Computed values

amorphous TiO2, reaction Ti-O + CH3OH → Ti-OCH3 + H-O of one molecule with one Ti-O bond, at one 2.08 Å bond picked for a low transition state, with the attacked Ti bonded to 5 O, and the leaving O to 2 Ti at an angle of 143° to the bond | transition-state theory on r2SCAN+rVV10 (remark: not checked against measurements; a learned potential made the glass; other bonds change too; the search is unsure in glasses with a metal; the attacked bond doesn't fully break; no tunnelling or back reaction) | common logarithm of the rate constant in s⁻¹ at T = 400 °C, given a molecule neighboring the bond: 12.1 | common logarithm of the rate per bond in s⁻¹ at sorption equilibrium with 1 bar of gas at 400 °C: 2.6 | common logarithm of the rate constant in s⁻¹ at T = 900 °C, given a molecule neighboring the bond: 12.4 | common logarithm of the rate per bond in s⁻¹ at sorption equilibrium with 1 bar of gas at 900 °C: 3.0
vitreous WO3, reaction W-O + H2S → W-SH + H-O of one molecule with one W-O bond, at one 2.02 Å bond picked as typical, with the attacked W bonded to 5 O, and the leaving O to 2 W at an angle of 170° to the bond | transition-state theory on r2SCAN+rVV10 (remark: not checked against measurements; a learned potential made the glass; other bonds change too; its cells are open ones, with large voids; may be several orders of magnitude too high; the search is unsure in glasses with a metal; rough, as the saddle's unstable mode wasn't resolved; the attacked bond doesn't fully break; no tunnelling or back reaction) | common logarithm of the rate constant in s⁻¹ at T = 25 °C, given a molecule neighboring the bond: -7.1 | common logarithm of the rate per bond in s⁻¹ at sorption equilibrium with 1 bar of gas at 25 °C: -7.1
B in-diffusion at the ferromagnetic Ni(111) surface, 2.1 B atoms/nm², from its most stable site on the surface to that up to 2.15 Å deep | RPBE + harmonic transition-state theory on rescaled rev-vdW-DF2 geometries and vibrations (remark: not checked against measurements) | log₁₀ k (T = 200 °C, k in s⁻¹): 4.4 | log₁₀ k (T = 300 °C, k in s⁻¹): 5.9 | log₁₀ k (T = 400 °C, k in s⁻¹): 7.0
inward diffusive transport of B at the mixed Al–Rh termination of RhAl(110), 1.3 B atoms/nm², from its most stable site up to 2.15 Å deep to that 2.15 to 4.3 Å deep | r2SCAN+rVV10 + harmonic transition-state theory on rescaled rev-vdW-DF2 geometries and vibrations (remark: not checked against measurements) | log₁₀ k (T = 200 °C, k in s⁻¹): -14.2 | log₁₀ k (T = 300 °C, k in s⁻¹): -9.5 | log₁₀ k (T = 400 °C, k in s⁻¹): -6.1
vitreous Ga2O3, reaction Ga-O + H2 → Ga-H + H-O of one molecule with one Ga-O bond, at one 1.92 Å bond picked as typical, with the attacked Ga bonded to 5 O, and the leaving O to 3 Ga at angles of 113° and 115° to the bond | transition-state theory on r2SCAN+rVV10 (remark: not checked against measurements; a learned potential made the glass; may be several orders of magnitude too high; the search is unsure in glasses with a metal; reducing the cations instead may be far more favourable; a higher saddle may lie on the way; no tunnelling or back reaction) | common logarithm of the rate constant in s⁻¹ at T = 25 °C, given a molecule neighboring the bond: -12.5 | common logarithm of the rate per bond in s⁻¹ at sorption equilibrium with 1 bar of gas at 25 °C: -31.1
inward diffusion of phosphorus at the Si-terminated (10-11) face of hexagonal MoSi2, 1.4 P atoms/nm², from its most stable site on the surface to that up to 2.15 Å deep | r2SCAN+rVV10 + harmonic transition-state theory on rescaled rev-vdW-DF2 geometries and vibrations (remark: not checked against measurements; the saddle leads to a state with a displaced host atom) | log₁₀ k (T = 200 °C, k in s⁻¹): -39.1 | log₁₀ k (T = 300 °C, k in s⁻¹): -30.1 | log₁₀ k (T = 400 °C, k in s⁻¹): -23.8
sulfur diffusion toward the stepped Rh(211) surface from below, 1.4 S atoms/nm², from its most stable site up to 2.15 Å deep to that on the surface | r2SCAN+rVV10 + harmonic transition-state theory on rescaled rev-vdW-DF2 geometries and vibrations (remark: not checked against measurements; the slab may have a lower magnetic state; a host atom moved far off its site; rough, as the saddle is mainly a motion of other atoms; the saddle leads to a state with a displaced host atom) | log₁₀ k (T = 200 °C, k in s⁻¹): 10.8 | log₁₀ k (T = 300 °C, k in s⁻¹): 11.2 | log₁₀ k (T = 400 °C, k in s⁻¹): 11.5
O in-diffusion at the Si/Ti-terminated C54-TiSi2(131) surface, axes a < b < c, 1.4 O atoms/nm², from its most stable site on the surface to that up to 2.15 Å deep | BEEF-vdW + harmonic transition-state theory on rescaled rev-vdW-DF2 geometries and vibrations (remark: not checked against measurements) | log₁₀ k (T = 200 °C, k in s⁻¹): -11.6 | log₁₀ k (T = 300 °C, k in s⁻¹): -7.3 | log₁₀ k (T = 400 °C, k in s⁻¹): -4.3
inward diffusion of B at the Si-terminated NiSi2(111) surface, 2.0 B atoms/nm², from its most stable site on the surface to that up to 2.58 Å deep | BEEF-vdW + harmonic transition-state theory on rescaled rev-vdW-DF2 geometries and vibrations (remark: not checked against measurements; a lower route may have been missed; rough, as the saddle is mainly a motion of other atoms; the saddle leads to a state with a displaced host atom) | log₁₀ k (T = 200 °C, k in s⁻¹): 5.2 | log₁₀ k (T = 300 °C, k in s⁻¹): 6.6 | log₁₀ k (T = 400 °C, k in s⁻¹): 7.5
a-SiOC (9 at.% C, H-free, Si42C10O64 supercell), reaction Si-O + CH3OH → Si-OCH3 + H-O of one molecule with one Si-O bond, at one 1.67 Å bond picked for a low transition state, with the attacked Si bonded to 4 O, and the leaving O to 2 Si at an angle of 158° to the bond | transition-state theory on r2SCAN+rVV10 (remark: not checked against measurements; the glass is a bond-switching model; other bonds change too; may be several orders of magnitude too high; includes the molecule's move from another atom, where it may react more easily; no tunnelling or back reaction) | common logarithm of the rate constant in s⁻¹ at T = 25 °C, given a molecule neighboring the bond: 2.8
inward hopping of O at the Ru (10-11) facet, 1.5 O atoms/nm², from its most stable site on the surface to that up to 2.15 Å deep | r2SCAN+rVV10 + harmonic transition-state theory on rescaled rev-vdW-DF2 geometries and vibrations (remark: the same calculation in rev-vdW-DF2 missed its lab check) | log₁₀ k (T = 200 °C, k in s⁻¹): -21.4 | log₁₀ k (T = 300 °C, k in s⁻¹): -15.4 | log₁₀ k (T = 400 °C, k in s⁻¹): -11.2
inward diffusion of F at the Si-terminated ZrSi2(021) surface, axes c < a < b, 1.6 F atoms/nm², from its most stable site on the surface to that up to 2.58 Å deep | rev-vdW-DF2 + harmonic transition-state theory (remark: not checked against measurements) | log₁₀ k (T = 200 °C, k in s⁻¹): -17.6 | log₁₀ k (T = 300 °C, k in s⁻¹): -12.3 | log₁₀ k (T = 400 °C, k in s⁻¹): -8.6